When a Ga atom (bonded to 4 O; 2.56 Å from the defect) at an O vacancy holding one H (charge +1; as H on metal; the missing O was bonded to 2 In and 2 Ga; nearest metals Ga at 1.9 Å, In at 2.2 Å, Ga at 2.6 Å, In at 2.8 Å and In at 3.5 Å) in non-crystalline InGaZnO$_{4}$ formed by cooling at 270 kelvin per picosecond is calculated with r2SCAN meta-GGA (remark: such values missed their lab check; a learned potential made the glass), the quadrupole coupling C_Q of ⁷¹Ga is 31.3 MHz and the field-gradient asymmetry η is 0.36.